First-principles data

CsScCdBr$_{6}$ (space group No. 149), point defect Se$_{\mathrm{Br}}$, 1 in every 18 substituted by vdW-DF-cx → calculated maximum bandgap in the neighbourhood of the Fermi energy 1.934 eV, calculated gap between the highest occupied and lowest unoccupied levels 0.400 eV
Pb$_{2}$ZrTiO$_{6}$ (space group No. 8) by DD-RSH-CAM+SOC → calculated maximum bandgap in the neighbourhood of the Fermi energy 4.156 eV, calculated gap between the highest occupied and lowest unoccupied levels 4.156 eV
In$_{5}$Al$_{3}$P$_{7}$Sb (space group No. 6) by TPSS → calculated maximum bandgap in the neighbourhood of the Fermi energy 0.865 eV, calculated gap between the highest occupied and lowest unoccupied levels 0.865 eV
Sr5O4 (space group I4/m), Ca substituting for Sr (5-fold site), 1 in 20 by HSE06 → calculated maximum bandgap in the neighbourhood of the Fermi energy 2.457 eV, calculated gap between the highest occupied and lowest unoccupied levels 0.563 eV
Rb2CaThSe4 (space group P2/m) by SCAN0 → calculated maximum bandgap in the neighbourhood of the Fermi energy 3.730 eV, calculated gap between the highest occupied and lowest unoccupied levels 3.730 eV
elpasolite K$_{2}$LiAlH$_{6}$, point defect Co$_{\mathrm{Li}}$, 1 in every 4 substituted by HSE06 → calculated maximum bandgap in the neighbourhood of the Fermi energy 2.064 eV, calculated gap between the highest occupied and lowest unoccupied levels 2.064 eV, net μ$_{spin}$ per cell 2 Bohr magnetons, maximum spin magnetic moment on a single atom 1.859 Bohr magnetons
ZnTe by HSE06 → calculated maximum bandgap in the neighbourhood of the Fermi energy 2.222 eV, calculated gap between the highest occupied and lowest unoccupied levels 2.222 eV [lab value: band gap 2.25 eV (cubic, 300 K)]
GaAlS3 (space group R32) by HSE06 → calculated maximum bandgap in the neighbourhood of the Fermi energy 2.306 eV, calculated gap between the highest occupied and lowest unoccupied levels 2.306 eV
Mg$_{3}$Zn$_{18}$S$_{9}$P$_{2}$Te$_{10}$ (space group No. 8), far configuration by optPBE-vdW → calculated maximum bandgap in the neighbourhood of the Fermi energy 0.995 eV, calculated gap between the highest occupied and lowest unoccupied levels 0.000 eV
AlB4P3As2 (space group R3m), neutral Al-on-B antisite (site 4 of 4), 70-atom cell by MS0 → calculated maximum bandgap in the neighbourhood of the Fermi energy 0.860 eV, calculated gap between the highest occupied and lowest unoccupied levels 0.860 eV
RbTl$_{2}$InBr$_{4}$ (space group No. 10), point defect Tl$_{\mathrm{Br}}^{0}$ (next to 1 In, 2 Rb and 3 Tl), cell size N$_{atoms}$ = 32 by HSE06 (remark: doubtful) → calculated maximum bandgap in the neighbourhood of the Fermi energy 1.295 eV, net μ$_{spin}$ per cell 2 Bohr magnetons, maximum spin magnetic moment on a single atom 0.488 Bohr magnetons
MgCd$_{3}$S$_{3}$Se (space group No. 8) by HSE06 → calculated maximum bandgap in the neighbourhood of the Fermi energy 2.296 eV, calculated gap between the highest occupied and lowest unoccupied levels 2.296 eV
Li$_{8}$N$_{2}$Te (space group No. 109), point defect P$_{\mathrm{N}}$, 1 in every 8 substituted by HSEsol → calculated maximum bandgap in the neighbourhood of the Fermi energy 2.968 eV, calculated gap between the highest occupied and lowest unoccupied levels 2.968 eV
SbAt$_{3}$ (space group No. 148), point defect Ge$_{\mathrm{Sb}}$, 12.5% Ge substitution by HSE06+D3(BJ) → calculated maximum bandgap in the neighbourhood of the Fermi energy 1.980 eV, calculated gap between the highest occupied and lowest unoccupied levels 0.000 eV
fergusonite LuTaO$_{4}$ (space group No. 15), point defect Fe$_{\mathrm{Ta}}$, 1 in every 4 substituted by RS-DDH → calculated maximum bandgap in the neighbourhood of the Fermi energy 2.773 eV, calculated gap between the highest occupied and lowest unoccupied levels 2.773 eV, net μ$_{spin}$ per cell 3 Bohr magnetons, maximum spin magnetic moment on a single atom 2.682 Bohr magnetons
GeS$_{2}$ (space group No. 122), point defect In$_{\mathrm{Ge}}$, 1 in every 16 substituted by HSE06 → calculated maximum bandgap in the neighbourhood of the Fermi energy 3.390 eV, maximum spin magnetic moment on a single atom 0.095 Bohr magnetons [lab value: undoped GeS2 (amorphous): optical gap 3.07 eV (298 K, Tauc gap)]
CuBSSe (space group No. 9) by DD-PBE0 → calculated maximum bandgap in the neighbourhood of the Fermi energy 2.185 eV, calculated gap between the highest occupied and lowest unoccupied levels 2.185 eV
In$_{3}$Ga$_{2}$Al$_{3}$N$_{8}$ (space group No. 35), point defect H$_{\mathrm{i}}^{0}$, cell size N$_{atoms}$ = 32 by HSE06 → calculated maximum bandgap in the neighbourhood of the Fermi energy 1.951 eV, calculated gap between the highest occupied and lowest unoccupied levels 0.000 eV
Hf3TiO8 (space group P-43m) by PBEsol+U → calculated maximum bandgap in the neighbourhood of the Fermi energy 3.800 eV, calculated gap between the highest occupied and lowest unoccupied levels 3.800 eV
Ba$_{4}$SeTe$_{3}$ (space group No. 47), point defect As$_{\mathrm{Te}}$ (site 2 of 2), 1 in every 12 substituted by r²SCANh → calculated maximum bandgap in the neighbourhood of the Fermi energy 1.117 eV, calculated gap between the highest occupied and lowest unoccupied levels 0.957 eV, net μ$_{spin}$ per cell 1 Bohr magnetons, maximum spin magnetic moment on a single atom 0.667 Bohr magnetons
Sc$_{5}$In$_{3}$N$_{8}$ (space group No. 99), point defect S$_{\mathrm{N}}$ (site 8 of 8), 3.12% S substitution by HSE06 → calculated maximum bandgap in the neighbourhood of the Fermi energy 1.154 eV, calculated gap between the highest occupied and lowest unoccupied levels 0.000 eV
ZnInAlTe$_{4}$ (space group No. 82), point defect Tl$_{\mathrm{In}}$, 1 in every 8 substituted by HSE06 → calculated maximum bandgap in the neighbourhood of the Fermi energy 1.496 eV, calculated gap between the highest occupied and lowest unoccupied levels 1.496 eV
Ca$_{4}$Hf$_{4}$O$_{11}$ (space group No. 6), point defect Nb$_{\mathrm{Hf}}$ (6-fold site), 1 in every 8 substituted by DD-RSH-CAM → calculated maximum bandgap in the neighbourhood of the Fermi energy 3.683 eV, calculated gap between the highest occupied and lowest unoccupied levels 1.506 eV, net μ$_{spin}$ per cell 1 Bohr magnetons, maximum spin magnetic moment on a single atom 0.558 Bohr magnetons
LiNbO3-type MgTiO$_{3}$, point defect Sc$_{\mathrm{Ti}}$, 1 in every 8 substituted by optB86b-vdW → calculated maximum bandgap in the neighbourhood of the Fermi energy 3.308 eV, calculated gap between the highest occupied and lowest unoccupied levels 0.000 eV [lab value: undoped MgTiO3 (geikielite, R-3): band gap 3.7 eV]
In6GaP5As2 (space group Cm), Sb substituting for As (site 1 of 2), 1 in 6 by HSE06 → calculated maximum bandgap in the neighbourhood of the Fermi energy 0.471 eV, calculated gap between the highest occupied and lowest unoccupied levels 0.471 eV
La$_{3}$AgSiSe$_{7}$ (space group No. 173) by HSE06 → calculated maximum bandgap in the neighbourhood of the Fermi energy 2.522 eV, calculated gap between the highest occupied and lowest unoccupied levels 2.522 eV
cubic In$_{2}$Ge$_{2}$O$_{7}$, point defect Au$_{\mathrm{Ge}}$, 1 in every 8 substituted by r2SCAN → calculated maximum bandgap in the neighbourhood of the Fermi energy 0.906 eV, calculated gap between the highest occupied and lowest unoccupied levels 0.906 eV [lab value: undoped In2Ge2O7 (C2/m): band gap 4.43 eV]
Li$_{2}$TlGaSe$_{4}$ (space group No. 82), point defect Ga$_{\mathrm{Tl}}^{0}$, cell size N$_{atoms}$ = 64 by MS1 → calculated maximum bandgap in the neighbourhood of the Fermi energy 1.771 eV, calculated gap between the highest occupied and lowest unoccupied levels 1.771 eV
Ba$_{2}$HfZrO$_{6}$ (space group No. 225), point defect Sr$_{\mathrm{Ba}}$, 1 in every 8 substituted by PBE0@PBE → calculated maximum bandgap in the neighbourhood of the Fermi energy 5.899 eV, calculated gap between the highest occupied and lowest unoccupied levels 5.899 eV
Ca2VMnO7 (space group Cm), neutral Ca interstitial, 33-atom cell by HSE06 → calculated maximum bandgap in the neighbourhood of the Fermi energy 2.823 eV, calculated gap between the highest occupied and lowest unoccupied levels 2.823 eV, net μ$_{spin}$ per cell 8 Bohr magnetons, maximum spin magnetic moment on a single atom 2.470 Bohr magnetons
NaSr3RuO6 (space group R-3c), Fe substituting for Ru, 1 in 4 by r²SCAN50 (remark: not the ground state) → calculated maximum bandgap in the neighbourhood of the Fermi energy 4.977 eV, calculated gap between the highest occupied and lowest unoccupied levels 4.977 eV, net μ$_{spin}$ per cell 12 Bohr magnetons, maximum spin magnetic moment on a single atom 3.614 Bohr magnetons
Zn$_{4}$SSe$_{2}$Te (space group No. 82), point defect V$_{\mathrm{Se}}^{0}$ (site 1 of 2), cell size N$_{atoms}$ = 32 by HSE06 → calculated maximum bandgap in the neighbourhood of the Fermi energy 1.734 eV, calculated gap between the highest occupied and lowest unoccupied levels 1.734 eV